Simulation summary

Q: What does transition-state theory on r²SCAN+rVV10 give for the etch step (*Si)2(*SiH)Si(NH2) + H2O(g) + H2O(g) → (*Si)2Si(NH2)(OH) + *SiH2 + H2O(g) (H2O breaking the Si-Si dimer bond, with a second H2O as the proton's relay) on Si(100)-(2×1), with one NH2 and one H on each dimer, and every NH2 on the same side of the row (1.18 nm² cell) (remark: this method missed its lab check on barriers; the saddle may be that of another motion)?
A: The log10 of the rate constant of crossing the barrier in s⁻¹ (from the adsorbed state, 25 °C) is -16.2, the log10 of the rate constant of crossing the barrier in s⁻¹ (from the adsorbed state, 250 °C) is -4.4 and the log10 of the rate constant of crossing the barrier in s⁻¹ (from the adsorbed state, 600 °C) is 1.9.

Task: estimate the ωB97M-V/C-PCM//B3LYP-D4 result for NH3-mediated Ta–O bond scission in the Ta2O5 model cluster TaO(OH)2-OTaO(OH)2 in water (plus 3 explicit H2O, etchant conc. 1 M, route beginning with attachment of the incoming group to the metal) (remark: this method missed its lab check; the metal has fewer neighbors than in many solids, so may react far more easily than its film; the metal may hold too few waters; ωB97M-V's barriers on metals are below measured ones; forms with a further bridge, which can be much lower, were left out).
Answer: Gibbs energy barrier at 25 °C (largest rise from the reactants or any minimum reached first, even off the path) 86.2 kJ/mol

Q: What does r²SCAN+rVV10 give for the band of the O-H stretch of hydrogen-bonded OH bonded to Si (7 modes per cell) at the reacting site before the step O-H* + Hf(NMe2)4 → O-Hf(NMe2)3* + HNMe2 on 4H-SiC(0001):OH (1 OH per top Si) (cell area 1.0 nm²) (remark: an idealized termination)?
A: The harmonic wavenumber of the band's lowest mode is 3639 cm-1 and the harmonic wavenumber of the band's highest mode is 3660 cm-1.

Q: What does ωB97M-V//ωB97X-D3(BJ) give for the gas-phase dissociation Te(NEt2)(OH) → Te(NEt2) + OH (remark: not checked against measurements)?
A: The bond dissociation energy at 0 K is 2.71 eV.

Q: What does GGA-PBEsol give for randomly placed Al atoms on Si sites in nickel disilicide (NiSi2) in Fm-3m, No. 225 (concentration 9% on the silicon sublattice, 5.8 per 100 sites overall)?
A: The shortest distance from Al to the nearest Al is 2.69 Å, the shortest distance from Al to the nearest Ni is 2.34 Å, the shortest distance from Al to the nearest Si is 2.65 Å, the shortest distance from Ni to the nearest Ni is 3.67 Å, the shortest distance from Ni to the nearest Si is 2.27 Å and the shortest distance from Si to the nearest Si is 2.64 Å.

Q: What does PBEsol ΔSCF on r²SCAN+rVV10 geometries give for an O atom (in C4H13N2OSi; bonded to H and Si; accepting an H bond from O, donating an H bond to O) of the adsorbed product of the step O-SiH(NMe2)2* + H2O2 → O-Si(NMe2)2(OH)* + H2O (earlier: SiH(NMe2)3 binds at O-H and loses NMe2 as HNMe2) on α-cristobalite SiO2(101) with 4.9 single silanols per nm² (coverage 0.61 per nm²) (remark: its lab check passed, but had no case like this; the product may have lower forms)?
A: The core-level O 1s binding energy (from the vacuum level of the adsorbate-free surface, calibrated to one measured line) is 538.50 eV and the core-level O 1s binding-energy shift (relative to the substrate's own line) is 0.56 eV.

Q: What does GGA-PBEsol give for diffusion of the pair of substitutional Cu and a vacancy on Ru sites along the Σ7 (321)[-111] symmetric tilt grain boundary in CsCl-type RuAl (remark: not checked against measurements)?
A: The segregation energy from the same defect in bulk RuAl (negative if bound) is -1.47 eV.

Q: What does r2SCAN meta-GGA give for an O atom (bonded to 3 In and 1 Zn; 2.88 Å from the defect) at interstitial H (charge -1; as H on metal; nearest metals Zn at 1.7 Å, In at 1.9 Å, In at 2.2 Å, In at 2.8 Å and In at 3.2 Å) in amorphous indium gallium zinc oxide with an atomic ratio of In:Ga:Zn = 3:1:2 (remark: not checked against measurements; a learned potential made the glass; usually not the lowest form at this charge; without the cell's charged background, about 0.2 eV higher per unit of positive charge; with the core hole its sign may differ)?
A: The initial-state O 1s binding-energy shift (relative to its element's mean in the defect-free film) is -0.06 eV and the initial-state O 1s binding-energy shift (relative to the same atom without the defect) is 0.24 eV.

Q: What does r²SCAN+rVV10 give for initially bare Si-Co-Si-trilayer-terminated CoSi2(111) after adsorption of 12.8 Br per nm² (1.10 nm² surface cell) (remark: a rebuilt layer, which a real surface needn't reach; from a provisional projection)?
A: The mean Br-Si ICOHP (added Br bonded to 1 Si) is -6.27 eV and the mean Br-Si bond order ICOBI (added Br bonded to 1 Si) is 0.89.

Task: estimate the r²SCAN + transition-state theory with a kT/h prefactor result for an O vacancy near the SiO2/strained-Si0.75Ge0.25(001) interface, strain set by Si (5.7 Å into the amorphous SiO2 from interface 1, total charge 0, reaction: Si-Si + HCl → Si-Cl + H-Si) (remark: one path at one site in one model; an end point may not be fully relaxed; may include a change elsewhere in the stack; more than one step, with one saddle converged; the reactants have a lower arrangement; not checked against measurements).
Answer: log10 of the zero-point-corrected forward rate per second (at 125 °C) -2.7 and log10 of the zero-point-corrected forward rate per second (at 400 °C) 3.9

Q: What does r2SCAN meta-GGA give for an N dangling bond (backed by two Si) near the interface of Si3N4 on the polar faces of Al0.25Ga0.75N (2.4 Å into the amorphous Si3N4 from interface 2, the N face, (000-1), of Al0.25Ga0.75N against Si3N4, total charge 0, reaction: N-H + H′2 → N-H′ + HH′) (remark: one path at one site in one model; an end point may not be fully relaxed; more than one step, with one saddle converged; not checked against measurements)?
A: The forward barrier is 1.16 eV.

Q: What does binary-encounter-Bethe (BEB) theory on G0W0 levels//ωB97X-D3(BJ) give for gaseous GeMe3(NC4H8) (name: trimethyl(pyrrolidino)germane) (remark: not checked against measurements)?
A: The electron energy at the peak of the ionization cross section is 70 eV.

Task: estimate the HSE06 on r²SCAN geometries result for an In atom (with a share of the trapped electrons; neighbours O at 2.09, 2.10, 2.12 and 2.22 Å; nearest metal In at 2.90 Å; 1.9 Å from the defect) at an O vacancy (charge 0; the missing O was bonded to 4 In; nearest metals In at 1.9 Å, In at 1.9 Å, In at 2.3 Å, In at 2.4 Å and In at 3.8 Å) in amorphous In-Zn oxide (In:Zn = 5:1) (remark: such values missed their lab check, which had only other elements; a learned potential made the glass; it may ionize in a larger cell).
Answer: quadrupole coupling C_Q of ¹¹⁵In -83 MHz and field-gradient asymmetry η 0.81

Task: estimate the r²SCAN+rVV10 result for the etch step *Al + *OH + HF(g) + NH3(g) → *Al-F + H2O(g) + NH3(g) (HF turning OH into H2O, with NH3 as the proton's relay) on AlN(10-10), with one OH on each top Al and one H on each top N (0.93 nm² cell) (remark: not checked against measurements; a higher saddle may lie on the way; the saddle covers only a later part of the step; the saddle covers only part of the step; the surface is metastable, as it has a lower form).
Answer: reverse barrier (from the adsorbed products) 0.51 eV

Q: What does HSE06 hybrid DFT give for a hafnium–fluorine defect pair (Hf_Al–F_O) in theta-aluminium oxide (charge -1, spin 1/2, on the O site with 3 Al at a mean 1.83 Å and the Al site with 6 O at a mean 1.93 Å, about C1 symmetry, nucleus: Hf with 5 O at 2.07 to 2.38 Å and 1 F at 2.20 Å, part of the defect and with the most spin) (remark: hardly checked against measurements for such a metal; the orbital term is left out, and may be large; the isotropic part lacks core polarization)?
A: The isotropic ¹⁷⁷Hf hyperfine coupling a is 28.8 MHz and the axial ¹⁷⁷Hf hyperfine coupling b (A∥ = a + 2b) is -15.0 MHz.

Q: What does rev-vdW-DF2 give for the band of the bend of OH bonded to two Hf (mixed with the Hf-O stretch of OH bonded to two Hf; symmetric Hf-O stretch of OH bonded to two Hf; the 6th highest in wavenumber of 7 such; one mode per cell) at the reacting site after the step O-HfCl3* + H2O → O-HfCl2(OH)* + HCl (earlier: HfCl4 binds at O-H and loses Cl as HCl) on amorphous HfO2 with 6.7 OH per nm² (1.2 nm² cell) (remark: not checked against measurements; one small patch, and a learned potential made the glass; the product may have lower forms)?
A: The infrared intensity (per cell, field normal to the surface) is 0.0 km/mol.

Task: estimate the TASK result for H-decorated O vacancy near the interface of amorphous SiO2 on amorphous InGaZnO4 (z = 3.1 Å into amorphous InGaZnO4, with z = 0 at interface 2) (remark: one site in one model; shallow levels aren't counted; the passivant doesn't stay bonded at the defect; its depth differs with its charge).
Answer: stable charge with the Fermi level at the VBM of amorphous InGaZnO4 3 e and stable charge with the Fermi level at the CBM of amorphous InGaZnO4 1 e

Task: estimate the RPBE on r²SCAN geometries result for vacancy-mediated silicon diffusion in tantalum diboride (TaB2) in P6/mmm, No. 191 (substituting for Ta, as a complex with a vacant Ta site) (remark: the same calculation in r2SCAN missed its lab check; an upper bound).
Answer: activation energy of diffusion at a fixed vacancy concentration 3.70 eV

Task: estimate the HSE06 on r²SCAN geometries result for an O atom (bonded to 4 In; 3.28 Å from the defect) at an O vacancy with one H 2.5 Å away (charge -1; as H on metal; the missing O was bonded to 2 In and 1 Ga; the metals nearest to the vacant site are In at 1.4 Å, Ga at 1.6 Å, In at 2.2 Å, In at 3.2 Å and In at 3.5 Å) in amorphous indium gallium zinc oxide with an atomic ratio of In:Ga:Zn = 10:1:1 (remark: such values missed their lab check; a learned potential made the glass; metals trap two of the electrons, and in HSE06 such forms are almost never as stable as charge +1).
Answer: quadrupole coupling C_Q of ¹⁷O 0.86 MHz

Task: estimate the B3LYP-D4/C-PCM with no outer waters result for [Mn(HSO4)(H2O)5]⁺(aq) (octahedral, sextet, ligand bound by 1 sulfuryl O, protonated at sulfuryl O; ligand, in any protonation state: sulfate).
Answer: highest harmonic wavenumber 3829 cm-1

Task: estimate the ωB97X-D3(BJ) result for the gas-phase protolysis WH2Cp2 + HN(CH3)2 → WH(N(CH3)2)Cp2 + H2.
Answer: activation entropy at 298 K and 1 bar (from separated reactants, singlet path) -178.2 J/(mol K) and zero-point contribution to the activation enthalpy (from separated reactants, singlet path) -5.0 kJ/mol

Q: What does PBEsol ΔSCF on r²SCAN+rVV10 geometries give for an F atom (in F3S, which has no bond to the surface; bonded to S; F-S 1.68 Å) of reacted SF6 (split into F3S (with no bond to the surface) and 3 × F (on Al)) on bare Al(111) (coverage 0.91 per nm²) (remark: not checked against measurements; other products may be lower; a charge-transfer final state, so the main line may lie higher)?
A: The core-level F 1s binding-energy shift (relative to F bonded to S in gaseous SF6, after adding the adsorbate-free surface's work function) is -6.48 eV.

Q: What does r²SCAN+rVV10 give for the etch step NF3(g) → F (on 1 In) + NF2 (on 1 As) (NF3 breaking its N-F bond) on bare In0.5Ga0.5As(110) (1.46 nm² cell) (remark: not checked against measurements; the alloy is an ordered stand-in)?
A: The adsorption energy before reaction (negative if bound) is -0.24 eV and the reaction energy (from the separated reactants to the product) is -1.84 eV.

Task: estimate the GGA-PBEsol result for a single Bi adatom on bare WC(0001), ending in W (unreacted with the surface) (remark: the same calculation in r2SCAN+rVV10 missed its lab check).
Answer: binding energy against the free atom (positive if bound) 4.43 eV

Q: What does HSE06 ΔSCF on r²SCAN+rVV10 geometries give for a C atom (bonded to 2 H and 2 C; C-C 1.50 to 1.52 Å) of intact adsorbed Ru(EtCp)2 on bare β-Si3N4(0001) (coverage 0.67 per nm²) (remark: not checked against measurements; the surface is metastable, as it has a lower form; partly dissociated, with a bond stretched by over 18%)?
A: The core-level C 1s binding-energy shift (relative to C bonded to 2 H and 2 C in gaseous Ru(EtCp)2) is 1.15 eV.

Q: What does GGA-PBEsol give for the band of the skeletal bend at CH bonded to two C and Co (mixed with the bend of CH bonded to two C and Co; the higher in wavenumber of 2 such; one mode per cell) at the reacting site after the step CoCp(CO)2 → Co(C5H5)(CO)* + CO* on bare Ir(111) (1.0 nm² cell) (remark: such values missed their lab check in r2SCAN+rVV10; the product may have lower forms)?
A: The harmonic wavenumber is 802 cm-1.

Task: estimate the r²SCAN molecular dynamics result for one impact of a neutral 5 eV F atom on unpassivated a-InGaZnO4 (θ = 0°, aim point 0.1 Å from the topmost In atom, impact parameters 1.69 Å to O at the top and 0.10 Å to In at 1.2 Å below the top, T = 0 K, depth positive below the host's topmost atom and negative above) (remark: the total energy wasn't well conserved; one trajectory, not a mean; a learned potential made the glass).
Answer: gain in potential energy (at 56.4 fs) 1.82 eV, gain in potential energy (at 74.4 fs) 2.61 eV, gain in potential energy (at 115 fs) 2.39 eV and gain in potential energy (at 155.7 fs) 2.66 eV

Q: What does r2SCAN meta-GGA give for a vacancy–boron defect pair (v_Si–B_Ge) in zinc-blende Si0.5Ge0.5 (an ordered alloy, charge +1, C3v symmetry, local vibrational mode: the 4th highest of 4, 2-fold degenerate, in a phonon gap) (remark: its lab check passed, but had no case like this)?
A: The isotope shift of the harmonic wavenumber (¹⁰B in place of ¹¹B at the defect's B) is 1.4 cm-1.

Q: What does DD-r²SCAN give for a hydrogen–yttrium defect pair (H_i–Y_Hf) in zircon-type hafnium orthosilicate (ground-state structure at each charge state q) (remark: not checked against measurements)?
A: The relaxation volume (charge +1, Fermi level at the valence band top) is 11.0 Å³ and the relaxation volume (charge +1, Fermi level at the conduction band bottom) is 14.9 Å³.

Task: estimate the PBEsol ΔSCF on r²SCAN geometries result for a vacancy–arsenic defect pair (v_Ge–As_Ge) in diamond-cubic germanium in Fd-3m, No. 227 (at the measured lattice, charge -1, atom: Ge with 3 Ge at 2.50 to 2.51 Å, 2.0 Å from the defect) (remark: such values missed their lab check; the ground state's spin is unsure; one k-point can split like atoms by about 0.3 eV).
Answer: core-level Ge 2p binding-energy shift (relative to the perfect crystal) -0.82 eV

Q: What does rev-vdW-DF2//r²SCAN+rVV10 give for the reaction Mn* + 2 Cl* + CH3SH(g) → Mn vacancy + MnCl(SCH3)(g) + HCl(g) at a top Mn atom (originally bonded to 5 Cl) on (10-14)-oriented MnCl2 surface (1.58 nm² surface cell) (remark: r2SCAN+rVV10 missed its lab check on which materials etch)?
A: The overall reaction energy per atom removed is 2.96 eV.

Q: What does HISS give for interstitially incorporated O close to where an amorphous Al2O3 film meets bixbyite-phase In2O3(001) (interface 2, 2.7 Å into a-Al2O3, bonds to 1 Al + 1 In + 1 O (q = +2) and to 2 Al + 2 In (q = -2)) (remark: one site in one model; includes a wider rearrangement of the stack; the defect moves or rebonds away from this site; not converged with the cell's size; its depth differs with its charge; the same calculation in HSE06 missed its lab check)?
A: The effective correlation energy U (charge -1) is -0.40 eV.